Zn4SnSiO8 (I-4), -1.5% biaxial strain in the (110) plane by PBEsol => calculated direct band gap 1.794 eV
MgTiO3 (magnesium metatitanate) (No. 160) by PBEsol+U => calculated direct band gap 3.159 eV [expt.: MgTiO3 (R-3): band gap 3.7 eV (298 K)]
ILaNaSb (No. 123) by PBE (remark: doubtful: the gap is so narrow that the bands may be crossed or inverted) => calculated direct band gap 0.058 eV
C2HfSi (No. 186) by rev-vdW-DF2 => calculated direct band gap 1.021 eV
Nb2O5 (niobium(V) oxide) (No. 139) by rev-vdW-DF2 => calculated direct band gap 1.025 eV [expt.: Nb2O5 (orthorhombic, Pbam): band gap 3.5 eV]
GeSi3O8 (P-4), +0.5% biaxial strain in the (001) plane by PBEsol => calculated direct band gap 5.199 eV
WO3 (P4/nmm), +2% uniaxial strain along [110] by HSE06@PBE => calculated direct band gap 2.175 eV [expt.: unstrained WO3 (P21/c): smallest direct gap 3.5 eV (direct optical gap, photoelectrochemical)]
ordered Si0.5Ge0.5 (No. 8) by PBEsol => calculated direct band gap 0.617 eV
AlSb (aluminum antimonide) by GW (G0W0@PBE) => calculated direct band gap 2.393 eV [expt.: smallest direct gap 2.22 eV (zincblende)]
ordered Na0.5Li0.5BF4 (No. 38), (010) in-plane biaxial strain of +1%, no out-of-plane cell relaxation by PBEsol => calculated direct band gap 8.263 eV
Ge2InO6Ta (No. 123) by PBEsol => calculated direct band gap 1.594 eV
ordered MgGe0.5Si0.5N2 (No. 4), (010) in-plane biaxial strain of +1%, no out-of-plane cell relaxation by PBE0@PBE => calculated direct band gap 5.439 eV
zincblende silicon carbide by GW (G0W0@PBE) => calculated direct band gap 5.610 eV [expt.: smallest direct gap 6.0 eV (3C, 298 K)]
As2Se3 (arsenic selenide), free-standing 2D crystal, +0.8% in-plane biaxial strain by HSE06@PBE => calculated direct band gap 2.471 eV
cubic perovskite cesium lead tribromide by RPBE => calculated direct band gap 1.571 eV
cubic calcium titanium oxide by B3LYP => calculated direct band gap 4.227 eV [expt.: CaTiO3 (orthorhombic perovskite, Pnma): smallest direct gap 3.5 eV (Gamma-Gamma, approximate)]